Calculated properties

| Crystal | Symmetry | Theory | Result |
|---|---|---|---|
| monoclinic tantalum tungsten molybdenum sulfide (Ta₂WMoS₈) | Cm | PBE+D3(BJ) | mean separation ⟨d⟩ between tungsten and its 6 closest neighbors 2.416 angstrom; mean separation ⟨d⟩ between tantalum and its 6 closest neighbors 2.447 angstrom |
| monoclinic WNb₃S₄Se₄ | Cm | PBE+D3(BJ) | mean separation ⟨d⟩ between tungsten and its 6 closest neighbors 2.508 angstrom; mean separation ⟨d⟩ between niobium and its 6 closest neighbors 2.517 angstrom |
| triclinic WMoV₂Li₄O₈ | P-1 | r²SCAN | mean separation ⟨d⟩ between tungsten and its 6 closest neighbors 2.080 angstrom |
| SnW3O8 | Immm | r²SCAN | mean separation ⟨d⟩ between tungsten and its 6 closest neighbors 2.018 angstrom |